{"formula": "Rb2Ge2Cl3Br3", "sg": "P-4m2", "xc": "DFT-PBEsol", "calculated band gap [eV]": 0.35}